[r²SCAN] Li2BaSnS4 [I-42m]: mean electron mass = 0.64 electron masses
[r²SCAN] RbTl(BF4)2 [R-3m]: mean electron mass = 0.91 electron masses